DFT results

Pbca-ZrO₂ (antipolar orthorhombic polymorph), film constrained in plane to the (001) net of the polar phase, biaxially strained by +3%, in its own energetically favored orientation
functional: r2SCAN+rVV10
effective coordination of Zr atoms: 6.8
mean Zr bond length: 2.170 angstrom
effective coordination of O atoms: 3.4
mean O bond length: 2.167 angstrom

tetragonal P42/nmc ZrO₂ with N occupying 3.12% of anion sites and compensating V_O on 1.56% of O sites, lattice-matched to the (111) plane of the polar phase at -2% biaxial strain, in its own lowest-energy orientation, Zr₃₂O₆₁N₂ supercell
functional: r2SCAN+rVV10
effective coordination of Zr atoms: 6.7
mean Zr bond length: 2.152 angstrom
effective coordination of O atoms: 3.4
mean O bond length: 2.151 angstrom
effective coordination of N atoms: 3.7
mean N bond length: 2.147 angstrom

P42/nmc ZrO₂ containing 3.12% uncompensated V_O per O site, lattice-matched to the (111) plane of the polar phase at +2% biaxial strain, in its own lowest-energy orientation, Zr₃₂O₆₂ supercell
functional: r2SCAN+rVV10
effective coordination of Zr atoms: 6.2
mean Zr bond length: 2.149 angstrom
effective coordination of O atoms: 3.2
mean O bond length: 2.148 angstrom

SrZrO₃ with the perovskite structure, cell and ions fully relaxed at 0 GPa, Pnma
functional: r2SCAN+rVV10
remark: not checked against measurements
Zr-site ECoN: 6
maximum deviation of zirconium from its ideal crystallographic position: 0.00 angstrom
maximum deviation of oxygen from its ideal crystallographic position: 0.45 angstrom